intermetallic BaMgIn$_3$ in I4mm, tetragonal / HSE / density of states within about 0.2 eV of the Fermi level: 0.254 states/eV per atom
Cu$_2$ZnSnSe$_2$S$_2$ in Fmm2, orthorhombic, 1/1 superlattice / GGA-PBEsol / highest zone-centre vibration of the computed cell: 308.4 cm⁻¹
BaIn2Sb in P4mm / HSE / elastic Debye temperature: 169.2 K
LiAu2SbS4 in I-4 / SOGGA11 / calculated band gap: 0.35 eV
intermetallic ZrHf$_2$Ru in P4mm, tetragonal, lattice parameters set to ZrTa$_2$Ru values / r²SCAN / mean distance to the nearest neighbour: 2.796 Å / mean distance from the Hf site to its 14 nearest neighbours: 3.070 Å
intermetallic MgHf$_2$Sn in P4/mmm, tetragonal / optB86b-vdW / lowest optical phonon at the zone centre (negative if imaginary): 120.6 cm⁻¹
MgSiSe$_3$ in R$\bar{3}$, rhombohedral / GGA-PBEsol (remark: doubtful) / static dielectric constant: 17.7
intermetallic Co$_4$Ni$_2$AlIn$_5$ in I4/mmm, tetragonal / HSE / volume: 14.2 Å³/atom